Simulation summary

## a-In–Ga–Zn–O with cation ratio In:Ga:Zn = 4:1:1, H atom (of a hydroxyl; nearest O at 0.980 and 1.81 Å; its O has In at 2.20 Å (which has 6 O), In at 2.32 Å (6 O)) at interstitial H (charge -1; as a hydroxyl; nearest metals In at 2.5 Å, In at 2.7 Å, In at 2.8 Å, In at 3.2 Å and In at 3.3 Å)
HSE06 on r²SCAN geometries results
remark: such values missed their lab check, which had only other elements; a learned potential made the glass; metals trap two of the electrons, and in HSE06 such forms are almost never as stable as charge +1; includes a lasting rearrangement of the glass
²H quadrupole coupling constant C_Q: 0.250 MHz
quadrupolar asymmetry parameter η_Q: 0.11